Simulation summary

compound; space group; theory; result
C₁₁H₁₃NO; P2₁; r2SCAN+rVV10; "electrons per atom (filled shells, N 2p) 3.5; band centre from the valence band top (filled shells, N 2p) -6.12 eV"
Cl₈H₂RbTe; P1̄; r2SCAN+rVV10; "electrons per atom (filled shells, Rb 4p) 6.0; band centre from the Fermi level (filled shells, Rb 4p) -9.72 eV; electrons per atom (filled shells, H 1s) 0.4; band centre from the Fermi level (filled shells, H 1s) -6.03 eV; electrons per atom (filled shells, Te 5s) 1.8; band centre from the Fermi level (filled shells, Te 5s) -12.15 eV"
InLa₂Rh₅Si₂; P4/mbm; r2SCAN meta-GGA; "electrons per atom (filled shells, In 5s) 1.1; band centre from the Fermi level (filled shells, In 5s) -6.15 eV; electrons per atom (filled shells, In 5p) 2.2; band centre from the Fermi level (filled shells, In 5p) -2.70 eV; electrons per atom (filled shells, Si 3p) 2.5; band centre from the Fermi level (filled shells, Si 3p) -4.38 eV"
RaZnAm2O5; I4/mcm; r2SCAN meta-GGA; "electrons per atom (filled shells, O 2p) 5.0; band centre from the valence band top (filled shells, O 2p) -3.56 eV"
Ag₄AuLa₅; P4/mmm; r2SCAN meta-GGA; "electrons per atom (filled shells, Au 5d) 9.5; band centre from the Fermi level (filled shells, Au 5d) -4.88 eV"
BaGa₂SiZn; Imm2; r2SCAN meta-GGA; "electrons per atom (filled shells, Ba 5p) 5.9; band centre from the Fermi level (filled shells, Ba 5p) -13.63 eV; electrons per atom (filled shells, Zn 3d) 10; band centre from the Fermi level (filled shells, Zn 3d) -7.53 eV; electrons per atom (filled shells, Ga 4s) 1.2; band centre from the Fermi level (filled shells, Ga 4s) -6.65 eV"
Bi₂GaO₆Sc; P2₁/c; r2SCAN meta-GGA; "electrons per atom (filled shells, Ga 4s) 0.5; band centre from the valence band top (filled shells, Ga 4s) -6.17 eV; electrons per atom (filled shells, Ga 4p) 0.7; band centre from the valence band top (filled shells, Ga 4p) -4.30 eV; electrons per atom (filled shells, O 2p) 5.0; band centre from the valence band top (filled shells, O 2p) -2.72 eV"
FO₃STl; Pnma; r2SCAN meta-GGA; "electrons per atom (filled shells, Tl 6s) 1.9; band centre from the valence band top (filled shells, Tl 6s) -1.59 eV; electrons per atom (filled shells, Tl 6p) 0.4; band centre from the valence band top (filled shells, Tl 6p) -3.97 eV; electrons per atom (filled shells, S 3p) 1.3; band centre from the valence band top (filled shells, S 3p) -6.02 eV"
Ca8RhAg2; C2/m; r2SCAN meta-GGA; "electrons per atom (filled shells, Rh 4d) 9.2; band centre from the Fermi level (filled shells, Rh 4d) -1.95 eV; electrons per atom (filled shells, Ag 4d) 9.9; band centre from the Fermi level (filled shells, Ag 4d) -5.09 eV"
Ga₄Ir₃La₂Ru; P4̄m2; r2SCAN meta-GGA; "electrons per atom (filled shells, Ir 5d) 8.1; band centre from the Fermi level (filled shells, Ir 5d) -2.53 eV; electrons per atom (filled shells, Ga 4s) 1.1; band centre from the Fermi level (filled shells, Ga 4s) -6.94 eV; electrons per atom (filled shells, Ga 4p) 2.1; band centre from the Fermi level (filled shells, Ga 4p) -3.32 eV"
Mg₆O₈VZn; P4/mmm; r2SCAN+U; "electrons per atom (filled shells, Zn 3d) 9.9; band centre from the valence band top (filled shells, Zn 3d) -7.22 eV; electrons per atom (filled shells, V 3d) 3.6; band centre from the valence band top (filled shells, V 3d) -1.31 eV; electrons per atom (filled shells, O 2p) 5.5; band centre from the valence band top (filled shells, O 2p) -5.29 eV"
AgAuCa₂; P2₁/m; r2SCAN meta-GGA; "electrons per atom (filled shells, Ag 4d) 9.9; band centre from the Fermi level (filled shells, Ag 4d) -5.19 eV; electrons per atom (filled shells, Au 5d) 9.8; band centre from the Fermi level (filled shells, Au 5d) -4.78 eV"